Sr2Pt3AgSn4 [P-4m2], Pd_Pt (4-fold site), on 1 of 12 sublattice sites | hybrid DFT (HSE06) | density of states within about 0.4 eV of the Fermi level: 0.373 states/eV per atom